{"compound": "SrSc₂TiO₆", "space_group": "#123", "method": "r²SCAN", "calculated Eg [eV]": 0.32}